* Ca2MgSn [P4/mmm]: r2SCAN meta-GGA Fermi-level DOS including spin-orbit effects 0.30 per eV per atom
* HgK [P1̄]: r2SCAN meta-GGA Fermi-level DOS including spin-orbit effects 0.36 per eV per atom
* Ga₃V₄Hf₂N₃ [C2/c]: r2SCAN meta-GGA Fermi-level DOS including spin-orbit effects 0.41 per eV per atom
* Sr2Pt3Au4 [Fmmm]: r2SCAN meta-GGA Fermi-level DOS including spin-orbit effects 0.30 per eV per atom
* SnGaCu [R3̄m]: r2SCAN meta-GGA Fermi-level DOS including spin-orbit effects 0.33 per eV per atom
* RuW₂V₃ [P4/mmm]: r2SCAN meta-GGA Fermi-level DOS including spin-orbit effects 0.55 per eV per atom, SOC-corrected cohesive energy 6.07 eV/atom
* Pt₇ScCa₂As₃ [I4̄m2]: r2SCAN meta-GGA Fermi-level DOS including spin-orbit effects 0.31 per eV per atom
* Sn₃MgSr₃ [C2/m]: r2SCAN meta-GGA Fermi-level DOS including spin-orbit effects 0.23 per eV per atom
* In₆Ir₅La₇Ge₃ [P6̄]: r2SCAN meta-GGA Fermi-level DOS including spin-orbit effects 0.74 per eV per atom
* Ir₂HfCa [P4/mmm]: r2SCAN meta-GGA Fermi-level DOS including spin-orbit effects 0.30 per eV per atom, SOC-corrected cohesive energy 5.98 eV/atom
* CoThBN [P4/nmm]: r2SCAN meta-GGA Fermi-level DOS including spin-orbit effects 0.36 per eV per atom
* Ta3V3Rh2 [Pmm2]: r2SCAN meta-GGA Fermi-level DOS including spin-orbit effects 0.53 per eV per atom, SOC-corrected cohesive energy 6.17 eV/atom
* AmCuCsSe₃ [Cmcm]: r²SCAN+rVV10 Fermi-level DOS including spin-orbit effects 0.42 per eV per atom
* Hf2Pd3Hg [P4mm]: r2SCAN meta-GGA Fermi-level DOS including spin-orbit effects 0.36 per eV per atom
* IrNi₂ [Immm]: r2SCAN meta-GGA Fermi-level DOS including spin-orbit effects 0.87 per eV per atom, SOC-corrected cohesive energy 5.17 eV/atom
* InHf4Te8 [R-3m]: r²SCAN+rVV10 Fermi-level DOS including spin-orbit effects 0.35 per eV per atom